Computed values

Ge at an Ta site in a-Ta4N (mean value over the sites sampled) was studied in r2SCAN meta-GGA (remark: not checked against measurements; a learned potential made the glass; some hops don't start from their lowest state; some hops differ from the host atom's; sites were chosen for an easy hop of the host's atom), where its binding energy to a neighbouring Ta vacancy (positive if they attract) equals 0.09 eV.
Within HSE06-D3(BJ)//r2SCAN+rVV10, the reaction O-Co(iPr-amd)* + H2 → O-CoH* + HiPr-amd (co-reactant's ligand exchange; following O-H* + Co(iPr-amd)2 → O-Co(iPr-amd)* + HiPr-amd; the grafted Co is bonded to one O and one OH of the surface; iPr-amd = N,N'-diisopropylacetamidinato) on hydroxylated (101) surface of α-cristobalite SiO2, 4.9 OH nm⁻², all single silanols (1.63 nm² surface cell) (remark: r2SCAN+rVV10 missed its lab check on barriers; the reference surface isn't in its lowest form; the reference surface relaxed to a lower form) is found to have an activation barrier (from the adsorbed state) of 0.58 eV, a transition-state energy (relative to the separated reactants) of 0.50 eV, a reverse barrier (from the adsorbed products) of 0.63 eV and an overall barrier (largest rise from any state to a later one, desorption included) of 1.74 eV.
A Si atom (in C3H9Si; bonded to 3 C, and to O of the surface) of reacted SiMe3Cl (split into C3H9Si (on O) and Cl (on Pt)) on Pt(111), with a quarter layer of O in fcc hollows (2×2) (coverage 0.94 per nm²) was studied in r2SCAN on r2SCAN+rVV10 geometries (remark: other products may be lower), where its Bader charge of Si (ground state) equals 2.87 e, its Bader charge of Si (with the core hole, counting its charge) equals 2.20 e and its adsorbate's gain of Bader electrons with the core hole (which overstates the charge transfer) equals 0.46.
Within r2SCAN+rVV10, a surface Ti atom (bonded to 5 N, and to F of the adsorbate; 0.1 Å below the adsorbate-free surface's top heavy atom; one of 4 alike) beside intact adsorbed TaF5 on clean TiN(100) (at a coverage of 0.86/nm²) is found to have a shortest bond length Ti-N of 2.04 Å, a longest bond length Ti-N of 2.21 Å and a bond length Ti-F (to the adsorbate) of 2.18 Å.
the reaction Si3H8* → SiH3SiH2* + SiH3* on Si-terminated IrSi(011) (axes b < a < c) precovered with 5.1 F per nm² (surface cell area 1.57 nm²) was studied in harmonic transition-state theory on rev-vdW-DF2 (remark: this method missed its lab check on clean surfaces' barriers; a bond is so stretched that an adsorbate may be little more than its pieces; the surface itself rearranges; only an estimate, as no saddle converged; further bonds break past the saddle), where its log10 of the backward rate constant in s⁻¹ (300 °C, per site at unit coverages) equals -12.8.
Within r2SCAN+rVV10//rev-vdW-DF2, the reaction CCCHCHO* → CHCHCC* + O* on Rh(100) (remark: the same calculation in rev-vdW-DF2 missed its lab check) is found to have an activation barrier from the adsorbed reactant of 1.25 eV.
Within r2SCAN meta-GGA, the carbon–sulfur complex (C_{O}–S_{O}) in monoclinic hafnium oxide (ground-state configuration in each charge state) (remark: not checked against measurements) is found to have a relaxation volume (charge 0) of 6.5 Å³, a slope of the formation energy with tensile biaxial strain in the (001) plane (charge 0) of -221 meV/% and a slope of the formation energy with tensile strain under uniaxial stress along [100] (charge 0) of -21 meV/%.
The reaction HF(g) → F(surface) + 1/2 H2(g) on initially bare Ag(111), after adsorbing 20.8 F per nm² (0.86 nm² cell) was studied in rev-vdW-DF2//r2SCAN+rVV10 (remark: r2SCAN+rVV10 missed its lab check; a rebuilt layer, which a real surface needn't reach), where its mean reaction energy (from zero up to this coverage) equals 0.48 eV.
The reaction HF(g) → F(surface) + 1/2 H2(g) on Nb(110) + 4.3 F/nm² (adsorbed on the bare surface) (0.92 nm² surface cell) was studied in r2SCAN+rVV10 (remark: this method missed its lab check), where its mean reaction energy (from zero up to this coverage) equals -2.33 eV.
Within PBEsol ΔSCF on r2SCAN+rVV10 geometries, a surface Co atom (bonded to H and 9 Co, and to Si of the adsorbate; 0.1 Å above the adsorbate-free surface's top heavy atom; one of 3 alike) beside reacted SiH3Cl (split into ClH2Si (on Co) and H (on Co)) on clean Co(0001) (at a coverage of 1.19/nm²) (remark: its lab check passed, but had no case like this; other products may be lower; about the mean of a spin-split line) is found to have a core-level Co 2p3/2 binding-energy shift (relative to the substrate's own line) of 0.00 eV.
Fe_Ti at the 180° (110) domain wall in tetragonal PbTiO3 (a and b fixed to the SrTiO3 lattice, q = -1, defect site (0.5, 0.5, 0.5) in the paraelectric reference cell, 91 Å² of wall per defect) was studied in r2SCAN on r2SCAN+rVV10 geometries (remark: not checked against measurements; uncorrected for its images' field, which can attract the wall), where its barrier for the wall to step through the defect (easier direction) equals 0.156 eV, its barrier for the wall to step through the defect (harder direction) equals 0.156 eV, its highest overall climb for the wall to pass the defect (easier direction) equals 0.380 eV and its highest overall climb for the wall to pass the defect (harder direction) equals 0.380 eV.
Si (Fd-3m) with Zn on 3.12% of the Si sites (1.5×10²¹ cm⁻³) (periodic array of neutral dopants, at the undoped r2SCAN lattice, no spin-orbit coupling) was studied in HSE06 on r2SCAN geometries (remark: this method missed its lab check), where its calculated change in the band gap on doping (between the host-like band edges) equals -0.365 eV.
Within r2SCAN meta-GGA, C interstitial close to the Si(001)/Si4O5N2 interface (0.7 Å into the Si from interface 2, bonded to 1 H + 3 Si at charge +2, bonded to 3 Si at charge -2) (remark: one site in one model; one charge is only metastable; includes a wider rearrangement of the stack; its rebonding leaves an atom further out short of a bond; the same calculation in HSE06 missed its lab check) is found to have a transition level above valence band of Si (0/-1) of 1.04 eV.
Within LAK on r2SCAN geometries, a hydroxyl's O at interstitial H (charge +1) in amorphous In-Ga oxide (In:Ga = 1:1) (remark: such values missed their lab check; a learned potential made the glass; some sites include a lasting rearrangement of the glass) is found to have a size of the quadrupole coupling C_Q of ¹⁷O (mean over 32 sites) of 5.63 MHz, a size of the quadrupole coupling C_Q of ¹⁷O (lowest of 32 sites) of 1.92 MHz, a size of the quadrupole coupling C_Q of ¹⁷O (highest of 32 sites) of 7.08 MHz, a scatter (1σ) of the size of the quadrupole coupling C_Q of ¹⁷O (over 32 sites) of 1.12 MHz, a size of the quadrupole coupling C_Q of ¹⁷O (mean over the 5 sites where it's bonded to 2 In) of 5.90 MHz and a size of the quadrupole coupling C_Q of ¹⁷O (mean over the 9 sites where it's bonded to 2 In and 1 Ga) of 5.21 MHz.
The etch step *RuCl3 + *Cl → RuCl4(g) (the Ru is an adatom, and takes Cl from the terrace) on RuAl(110) with 6.0 Cl per square nanometre adsorbed on its terrace (1.00 nm² surface cell) was studied in rev-vdW-DF2//r2SCAN+rVV10 (remark: not checked against measurements; its electronic state is in doubt; r2SCAN+rVV10's magnetism here may be an artefact), where its reaction energy (to the adsorbed products, before desorption) equals 0.06 eV.
Within r2SCAN on r2SCAN+rVV10 geometries, HfS2 in space group P-3m1 doped to 1.7×10²¹ cm⁻³ with Cl on the S sublattice (5.56% of sites) (bulk layered material, ordered neutral dopants, lattice constants fixed at pristine r2SCAN+rVV10 values, SOC neglected) (remark: the same calculation in HSE06 missed its lab check) is found to have an optical effective mass (undoped host with as many electrons in rigid bands) of 0.721 m_e and a unscreened plasma energy (undoped host with as many electrons in rigid bands) of 1.78 eV.